Computed values

Formula	Case	Theory	Binding energy (positive if they attract) (Mg_Hf(-2) + Ta_Hf(+1) → Mg_Hf–Ta_Hf(-1)) [eV]	Binding energy (positive if they attract) (Mg_Hf(-2) + Ta_Hf(0) → Mg_Hf–Ta_Hf(-2)) [eV]	Binding energy (positive if they attract) (Mg_Hf(-2) + Ta_Hf(-1) → Mg_Hf–Ta_Hf(-3)) [eV]
baddeleyite-type hafnia	Mg_Hf–Ta_Hf	r²SCAN	0.59	0.13	-0.29